Q: What does bond-order (force field) give for monoclinic ZnCd3Te4 in Cm ((001) in-plane biaxial strain of +3%)?
A: The mean atomic volume is 33.3 Å^3/atom.

Q: What does r2SCAN meta-GGA give for trigonal Ga8N5P3 in P3m1?
A: The mean atomic volume is 14.4 Å^3/atom.

Q: What does CHGNet 0.3.0 (machine-learned potential) give for orthorhombic Fe6CoMn in Pmm2 (at 12 GPa)?
A: The mean atomic volume is 9.9 Å^3/atom.

Task: estimate the DFT (PBEsol) result for trigonal ZnCuO2 in P3m1.
Answer: mean atomic volume 11.4 Å^3/atom

Task: estimate the SevenNet-l3i5 (machine-learned potential) result for monoclinic Sn3TiS4Se4 in C2/m ((010) in-plane biaxial strain of +2%).
Answer: mean atomic volume 26.1 Å^3/atom

Q: What does DFT (PBE) give for Al4SbAs3 in P-43m (-0.75% biaxial strain in the (001) plane)?
A: The mean atomic volume is 24.9 Å^3/atom.

Q: What does DFT (PBE) give for orthorhombic SiGe in Imm2 ((001) in-plane biaxial strain of -1.5%)?
A: The mean atomic volume is 22.9 Å^3/atom.

Q: What does r2SCAN meta-GGA give for RuCu3 in Fm-3m?
A: The mean atomic volume is 12.3 Å^3/atom.